DFT results

[RPBE] karrooite (MgTi2O5) (Cmcm), (001) surface, 15.2 Å film (remark: doubtful: it includes the strain energy of another functional's geometry): surface energy per unit area = 0.92 J m-2
[PET-OMat-S (machine-learned potential)] NaLuS2 (R-3m), As substituting for S, 1 in 14: substitution energy E_sub = 3.04 eV